{"formula": "Ti (titanium)", "sg": "P6/mmm", "xc": "GFN1-xTB (tight binding)", "energy with respect to the hexagonal close-packed structure [meV atom⁻¹]": 153.6}